Simulation summary

| formula | symmetry | method | volume [Å^3/atom] |
|---|---|---|---|
| Y5ScIn6 intermetallic | Immm, No. 71 | r2SCAN | 26 |
| MnNpBr6 (manganese neptunium bromide) | R-3, No. 148 | r²SCAN+U+rVV10 | 30 |
| AmIrH6 | R-3m | r2SCAN | 9 |
| Ba2GaAsN | P21/m, No. 11 | r²SCAN+rVV10 | 26 |